Calculations on neutral antisite As on the In sublattice (next to 3 As and 1 Sb) in ordered InAs₀.₈₇₅Sb₀.₁₂₅ (P4̄m2, tetragonal) (32-site supercell, all Δμ = 0 relative to the elemental phases) with HSE06 (remark: doubtful: it includes the strain energy of another functional's geometry) yield a formation energy of 1.93 eV.

Calculations on a (001)-oriented AlIn₆Mg₅ surface (Immm, orthorhombic) (t_film = 20.4 Å) with r2SCAN+rVV10 yield a work function of 3.99 eV.

With r2SCAN+rVV10, we obtain for Re on the Te site (3-fold site) in GeAs₂Te₄ (R3̄m, rhombohedral) (substitution level 1/16) (remark: doubtful) a substitution energy of 1.60 eV.

With r2SCAN+SOC, we obtain for Ga substituting for Ge (site 1 of 2) in SrLaRu2Ge2 (P4mm) (1 in 8) (remark: doubtful: it includes the strain energy of another functional's geometry) a substitution energy of 0.43 eV.

With WC, we obtain for the (110) surface of LiPdH (P4/mmm) (9.7 Å film) (remark: doubtful: it includes the strain energy of another functional's geometry) a surface energy of 1.16 J/m².

Calculations on a neutral C-site vacancy (site 4 of 4) in ordered W₀.₅Mo₁.₅C (P2, monoclinic) (24-atom simulation cell) with PBEsol+DMFT yield a largest lasting moment of a d shell in the paramagnet of 0.110 μB and a largest instantaneous moment of a d shell of 1.767 μB.

Calculations on a (010)-oriented Pt₂YCa surface (Amm2, orthorhombic) (t_film = 9.6 Å) with r2SCAN yield a work function of 3.44 eV.

Calculations on neutral antisite Sb on the Ti sublattice in Nb₂TiSb (P4₂/mmc, tetragonal) (32-atom simulation cell) with r2SCAN+SOC yield a density of states within about 0.4 eV of the Fermi level of 0.815 states/eV per atom.

With HISS, we obtain for a (100)-oriented La₅NS₄ surface (R3̄m, rhombohedral) (t_film = 13.6 Å) a calculated band gap of 0.00 eV.

Calculations on the (100) surface of Ga2AsSb (Pmn21) (8.3 Å film) with PBEsol yield an ionization energy of 4.76 eV.

With r2SCAN, we obtain for Co₅Cr (Cm, monoclinic) (remark: doubtful) a lowest optical phonon at the zone centre (negative if imaginary) of 142.3 cm⁻¹.

Calculations on Ni₅Nb (P1̄, triclinic) with PBEsol+DMFT yield a calculated band gap of 0.00 eV.

Calculations on a neutral Ag vacancy in Pd5Ag2Bi (C2/m) (32-atom cell) with PBEsol yield a density of states within about 0.4 eV of the Fermi level of 0.445 states/eV per atom.

With HSE06, we obtain for Pt₃Co (R3̄m, rhombohedral) a density of states within about 0.2 eV of the Fermi level of 0.480 states/eV per atom, a spin polarisation near the Fermi level of 10.20 % and a largest spin moment on one atom of 2.345 μB. Measurements on Pt3Co (L1_2 ordered, Pm-3m) find an ordered moment of 1.64 μB (for Co, bulk, chemically ordered, polarized neutron scattering).

Calculations on Mg on the Zn site (site 2 of 4) in Zn₄Hg₂S₃Se₃ (P1, triclinic) (substitution level 1/8) with HSE06 (remark: doubtful: it includes the strain energy of another functional's geometry) yield a substitution energy of -1.19 eV.

With optB88-vdW, we obtain for Sn₂In₆Ag₂Au₃Cu₃ (Fmm2, orthorhombic) (remark: doubtful: it includes the strain energy of another functional's geometry) a formation energy of -0.04 eV per atom.

With PBEsol, we obtain for NiPtMoV (Pmmm, orthorhombic) a density of states within about 0.4 eV of the Fermi level of 0.861 states/eV per atom.

Calculations on ordered Sn₀.₄Ge₀.₆Te (Cm, monoclinic) with HISS yield a calculated smallest direct gap of 0.592 eV.

With r2SCAN+SOC, we obtain for a (001)-oriented RhIrLa₂B₂N₂ surface (P4̄m2, tetragonal) (t_film = 15.0 Å) a density of states within about 0.2 eV of the Fermi level of 0.215 states/eV per atom.

Calculations on GaHg₂CsTe₄ (I222, orthorhombic) with HSE06 yield a formation energy of -0.55 eV per atom.

Calculations on a (112̄0)-oriented Zn₂Mg₂BaGe₂ surface (R3̄m, rhombohedral) (t_film = 4.5 Å) with HSE06 (remark: doubtful: this k-mesh is coarse for a metal) yield an ionization energy of 3.57 eV.

With HSE06+D3, we obtain for ordered W₀.₅Mo₀.₅S₀.₅Se₁.₅ (P2₁/m, monoclinic) a lattice constant a of 5.596 Å, a lattice constant b of 3.234 Å, a lattice constant c of 13.01 Å, a density of 7.743 g/cm³, a mean distance to the nearest neighbour of 2.446 Å and a β of the conventional cell of 90.47 °.

Calculations on a neutral Au-site vacancy in Au₂PdLa₃Mg₃ (P31m, trigonal) (54-atom simulation cell) with rSCAN yield a density of states within about 0.4 eV of the Fermi level of 0.826 states/eV per atom.

With LDA, we obtain for a (100)-oriented In₃P₂As surface (Pmn2₁, orthorhombic) (t_film = 4.2 Å) an ionization energy of 5.42 eV.

Calculations on Mn on the Co site (site 1 of 3) in Cu₄NiCo₃ (P3m1, trigonal) (with 8.33% manganese) with r2SCAN yield a density of states within about 0.4 eV of the Fermi level of 0.645 states/eV per atom, a spin polarisation near the Fermi level of -51.20 %, a net spin moment of the cell of 24.92 μB and a largest spin moment on one atom of 3.506 μB.

With HSE06, we obtain for Co8BC3 (C2/m) a magnetic moment of 0.69 μB per atom.

With HSE06, we obtain for BaTl2MoWO8 (R3m) a volume of 18.7 Å³ per atom.

Calculations on the (11-20) surface of Y2CF2 (P-3m1) (9.1 Å film) with PBEsol yield a surface energy of 1.60 J/m².

With r2SCAN+SOC, we obtain for As substituting for Bi in Sc4BiS2 (P21/m) (1 in 4) (remark: doubtful: it includes the strain energy of another functional's geometry) a substitution energy of -1.29 eV.

Calculations on SrPd2Si2 (I4/mmm) with HSEsol yield a density of states within about 0.2 eV of the Fermi level of 0.464 states/eV per atom.

Calculations on Co on the Zn site in ilmenite-type ZnGeO₃ (with 12.5% cobalt) with HSE06 yield a calculated widest gap near the Fermi level of 3.639 eV, a calculated gap between filled and empty levels of 3.639 eV, a net spin moment of the cell of 3 μB and a largest spin moment on one atom of 2.678 μB.

Calculations on In₂Cu₇FeMg₂ (P2₁, monoclinic) (middle pair) with r2SCAN yield a density of states within about 0.4 eV of the Fermi level of 0.417 states/eV per atom, a spin polarisation near the Fermi level of -8.68 %, a net spin moment of the cell of 5.903 μB and a largest spin moment on one atom of 3.022 μB.